Simulation summary

Crystal, Symmetry, Theory, Formation energy [eV per atom]
tetragonal CeHf₂GeO₈, I4̄2m, HSE, -3.07
cubic lithium bismuth selenide (LiBiSe₂), Fd3̄m, r2SCAN+rVV10, -0.83